{"compound": "Zr4AuGeC2", "space_group": "P-6m2", "method": "r2SCAN", "mean Bader atomic volume of zirconium [Å³]": 13.5, "mean Bader atomic volume of gold [Å³]": 26.6, "mean Bader atomic volume of germanium [Å³]": 24.5, "mean Bader atomic volume of carbon [Å³]": 14.7}
{"compound": "Y8AgGe5", "space_group": "I-4", "method": "r2SCAN", "elastic stiffness constant C16 [GPa]": -10.1}
{"compound": "CoNiIr2", "space_group": "C2/m", "method": "r2SCAN", "Co 3d PDOS per atom integrated over occupied states": 7.6, "barycentre of the filled part of the Co 3d band referenced to the Fermi energy [eV]": -2.81, "Ni 3d PDOS per atom integrated over occupied states": 8.7, "barycentre of the filled part of the Ni 3d band referenced to the Fermi energy [eV]": -2.19, "Ir 5d PDOS per atom integrated over occupied states": 8.0, "barycentre of the filled part of the Ir 5d band referenced to the Fermi energy [eV]": -3.68}
{"compound": "LaPd3Al2", "space_group": "Cmcm", "method": "r2SCAN", "Al NQCC (absolute value) [MHz]": 3.15, "highest nuclear quadrupole resonance frequency of aluminum [MHz]": 0.844}
{"compound": "LiVOsSi", "space_group": "F-43m", "method": "HSE06", "calculated band gap [eV]": 0.91}
{"compound": "Zr6ZnGa5", "space_group": "Immm", "method": "r2SCAN", "Zn-site Vzz [×10²¹ V/m²]": -5.10, "(Vxx − Vyy)/Vzz at the Zn site": 0.04, "Zn NQCC (absolute value) [MHz]": 15.1, "highest nuclear quadrupole resonance frequency of zinc [MHz]": 4.52}
{"compound": "LiAgUCl6", "space_group": "P-31c", "method": "r²SCAN+U", "shortest Li–Cl bond length [Å]": 2.59, "shortest U–Cl bond length [Å]": 2.64, "shortest Ag–Cl bond length [Å]": 2.77}
{"compound": "TiCo3Al2", "space_group": "Cmmm", "method": "r2SCAN", "mean Bader atomic volume of titanium [Å³]": 9.0, "mean Bader atomic volume of cobalt [Å³]": 17.1, "mean Bader atomic volume of aluminum [Å³]": 5.9}
{"compound": "alpha-molybdenum disilicide", "space_group": "I4/mmm", "method": "HSE06", "calculated band gap [eV]": 0.00}
{"compound": "Ti3GaC", "space_group": "C2/m", "method": "r2SCAN", "product of resistivity and electron mean free path along the least favourable axis [×10⁻¹⁶ Ω m²]": 39.9}
{"compound": "Nd6WO12", "space_group": "R-3", "method": "r2SCAN", "electron mass m* in the basal (ab) plane [mₑ]": 15, "electron effective mass along c [mₑ]": 5.7}
{"compound": "Sr2YAlS5", "space_group": "Cmc21", "method": "HSE06", "calculated band gap [eV]": 3.12}
{"compound": "LaNi2Si", "space_group": "P63/mmc", "method": "r2SCAN", "imaginary dielectric function ε2 (interband only) at 3 eV": 11, "imaginary dielectric function ε2 (interband only) at 5 eV": 7.4}
{"compound": "PrInO3 (praseodymium indate)", "space_group": "Pnma", "method": "r2SCAN", "splitting of the top two valence bands [eV]": 0.00}
{"compound": "K4CaCl6", "space_group": "R-3c", "method": "r²SCAN+rVV10", "volume [Å³/atom]": 28.8}
{"compound": "SmNiGa2", "space_group": "Cmmm", "method": "r2SCAN", "Sm 5d PDOS per atom integrated over occupied states": 2.1, "barycentre of the filled part of the Sm 5d band referenced to the Fermi energy [eV]": -2.23, "Ni 3d PDOS per atom integrated over occupied states": 8.8, "barycentre of the filled part of the Ni 3d band referenced to the Fermi energy [eV]": -1.99, "Ga 4s PDOS per atom integrated over occupied states": 1.1, "barycentre of the filled part of the Ga 4s band referenced to the Fermi energy [eV]": -6.64}
{"compound": "Sr2Cu3", "space_group": "Cmcm", "method": "r2SCAN", "enthalpy of formation [eV per atom]": -0.03}
{"compound": "Sc5Pd4Ge6", "space_group": "Immm", "method": "r2SCAN", "reflectance at a wavelength of 450 nm [%]": 48, "reflectance at a wavelength of 550 nm [%]": 51, "reflectance at a wavelength of 633 nm [%]": 52, "reflectance at a wavelength of 650 nm [%]": 52}
{"compound": "Rb2OsBr2Cl4", "space_group": "Fmmm", "method": "r²SCAN+rVV10", "magnetization M [Bohr magnetons per atom]": 0.00}
{"compound": "LaPtO3", "space_group": "Pbcm", "method": "r2SCAN", "hole mass along the b-axis [mₑ]": 2.9, "mh* (∥ c) [mₑ]": 5.9, "hole effective mass along the a axis [mₑ]": 42}
{"compound": "PrCu3Fe4O12", "space_group": "Im-3", "method": "r²SCAN+U shifted to the HSE06 gap", "direct-transition absorption coefficient α(589 nm) [per μm]": 0.00, "ideal solar cell efficiency for a 0.5 μm thick absorber with direct absorption only [%]": 20.0}
{"compound": "RbAlP2O7", "space_group": "P-1", "method": "r2SCAN", "shortest P–O bond length [Å]": 1.50, "shortest Al–O bond length [Å]": 1.88, "shortest Rb–O bond length [Å]": 2.83}
{"compound": "Tb4MgIr", "space_group": "F-43m", "method": "r2SCAN", "enthalpy of formation [eV per atom]": -0.48}
{"compound": "CoSbS2", "space_group": "R-3m", "method": "HSE06", "calculated band gap including spin-orbit coupling [eV]": 0.00}